Task: estimate the DFT (r2SCAN) result for a free-standing 1.22 nm thick (100) film of PtAl in P213 (10 atomic layers, both faces Al/Pt-terminated and cut 0.92 Å above the next Al/Pt layer) (remark: this method missed its lab check on elements' work functions).
Answer: workfunction ϕ 4.50 eV

Q: What does r2SCAN+rVV10 give for an orthorhombic (Pca2_1) Hf₀.₅Zr₀.₅O₂(111) ferroelectric capacitor with Ru(0001) electrodes at zero bias (6 cation planes thick, ordered alloy, hcp Ru strained to fit the film, abrupt single-domain model, polarization counted from cubic fluorite, with 1/2 F added for each outermost cation at its top interface, at the top electrode) (remark: this method missed its lab check; includes any change in the interface's bonding)?
A: The change in the interfacial barrier EC − EF on ferroelectric switching (P away from minus toward the electrode) is -0.39 eV, the thick-film-scaled ΔΦB for electrons (P away from electrode − P toward electrode) is -0.34 eV and the effective electrode screening length (λ_eff) is -0.047 angstrom.

Task: estimate the r2SCAN on r2SCAN+rVV10 geometries result for reacted ClF3 (split into Cl (on Si) and 3 × F (on Si)) on Si(100)-(2×1), with one H on each dimer atom (coverage 0.85 per nm²) (remark: other products may be lower).
Answer: adsorption-induced vacuum level shift ΔE_vac (relative to the surface without adsorbate) 0.43 eV

Q: What does r2SCAN+rVV10 give for Ta adatom on free-standing 1H-WS₂ monolayer with a WS_6 vacancy, one W removed with all six nearest S (as adsorbed) (remark: this method missed its lab check)?
A: The vertical distance from the sheet midplane is 0.51 angstrom.

Task: estimate the ωB97M-V/C-PCM//B3LYP-D4 result for the aqueous cleavage of the B-O bond of [B(OH)F2-OSiH3]⁻ (a cluster model of borosilicate glass) by water (3 further explicit waters, in pure water, dissociative path) (remark: this method missed its lab check).
Answer: Gibbs energy change ΔG for forming the prereaction complex from the separated reactants at 25 °C 11.6 kJ mol⁻¹, G_INT − ΣG(isolated reactants) at 25 °C for the bond-broken intermediate with the vacated site unoccupied 87.4 kJ mol⁻¹ and ΔG(separated reactants → product complex) at 25 °C 22.2 kJ mol⁻¹

Q: What does HSE06 ΔSCF on r2SCAN geometries give for an O atom (of a hydroxyl; neighbours Zn at 2.02 Å (which has 4 O), In at 2.20 Å (6 O), In at 2.26 Å (6 O); H at 1.002 Å; 1.0 Å from the defect) at interstitial H (charge -1; as a hydroxyl; nearest metals Zn at 2.4 Å, Zn at 2.7 Å, In at 2.7 Å, In at 2.7 Å and In at 2.8 Å) in amorphous In-Ga-Zn oxide (In:Ga:Zn = 1:3:6) (remark: a learned potential made the glass; metals trap two of the electrons, and in HSE06 such forms are almost never as stable as charge +1; includes a lasting rearrangement of the glass; without the cell's charged background, about 0.2 eV higher per unit of positive charge)?
A: The XPS chemical shift ΔEb of the O 1s level relative to its mean in the defect-free film is 0.62 eV.

Task: estimate the ωB97M-V//ωB97X-D3(BJ) result for the gas-phase dissociative ionization e⁻ + Si2 → Si⁺ + Si + 2 e⁻ (parent molecule: disilicon) (remark: not checked against measurements).
Answer: 0 K thermochemical threshold energy 11.23 eV

Q: What does optB88-vdW//rev-vdW-DF2 give for the reaction (MeCp)* + O* → cyclo[C(CH2)CHCHCHCH]* + OH* on Ru(0001) (remark: the same calculation in rev-vdW-DF2 missed its lab check)?
A: The activation energy Ea (reference: reactants adsorbed separately) is 1.32 eV.